compound, symmetry, functional, energy of mixing from Mo2ReS6 and W2ReS6 in the Cm structure [meV/atom]
MoReS6W, Cm, rev-vdW-DF2, -0.296